Calculated properties

We ran r2SCAN on NiRh2Ir (P4mm) and found that its nickel site moment is 0.50 μB and its iridium site moment is 0.07 μB.

We ran r2SCAN+rVV10 on NaUZrSe4 (#74) and found that its uranium site moment is 2.45 μB and its zirconium site moment is 0.20 μB.

When Nb2Co3Pt4 (C2/m) is calculated with r2SCAN, the niobium site moment is -0.15 μB.

When CsFeInF6 (#5) is calculated with r2SCAN+U, the iron site moment is 3.50 μB.

When Ba2EuPaO6 (#14) is calculated with r2SCAN, the europium site moment is 5.95 μB.

We ran r2SCAN on Ti6Co5Ir (#71) and found that its iridium site moment is 0.16 μB.

We ran r2SCAN+U on CoMn7(PO4)12 (#1) and found that its cobalt site moment is 3.07 μB.

We ran r2SCAN on YCoP (I41md) and found that its cobalt site moment is 0.71 μB.

We ran r2SCAN+U on TlBe2NpCl8 (#148) and found that its neptunium site moment is 3.72 μB.

We ran r2SCAN+U on CuTi3V2(PO4)6 (#1) and found that its copper site moment is -0.74 μB.

When Tl2NpBr2Cl4 (#12) is calculated with r2SCAN+U, the neptunium site moment is 2.89 μB.

When Sr3CaRhO6 (#167) is calculated with r2SCAN, the rhodium site moment is 0.53 μB.

When MgPuF6 (#12) is calculated with r2SCAN+U, the plutonium site moment is 3.50 μB.

When Y2Ag2USe6 (P-1) is calculated with r2SCAN+rVV10, the uranium site moment is 2.01 μB.

We ran r2SCAN on Mn3CrS6 (R-3) and found that its chromium site moment is 3.04 μB and its sulfur site moment is -0.08 μB.

When TiV5Mo4 (#123) is calculated with r2SCAN, the titanium site moment is 0.15 μB.

When Ti2Co3Si (P63/mmc) is calculated with r2SCAN, the titanium site moment is -0.04 μB and the cobalt site moment is 0.08 μB.

When KCoFe(PO4)2 (#14) is calculated with r2SCAN+U, the cobalt site moment is -2.60 μB and the iron site moment is 3.94 μB.

When Ni2PdPt (#123) is calculated with r2SCAN, the nickel site moment is 0.95 μB, the palladium site moment is 0.37 μB and the platinum site moment is 0.40 μB.

We ran r2SCAN on HfNb2Fe (#63) and found that its hafnium site moment is -0.03 μB, its niobium site moment is -0.10 μB and its iron site moment is 0.99 μB.

We ran r2SCAN on LiTiVSe4 (#8) and found that its titanium site moment is 0.17 μB and its vanadium site moment is 1.77 μB.

When Mn3Fe2O8 (#12) is calculated with r2SCAN+U, the iron site moment is -3.39 μB.

When Sr3Y2BiCu3FeO12 (#38) is calculated with r2SCAN+U, the iron site moment is 3.70 μB.

When Na3Mn2ThSe6 (#12) is calculated with r2SCAN, the manganese site moment is 4.26 μB and the thorium site moment is 0.05 μB.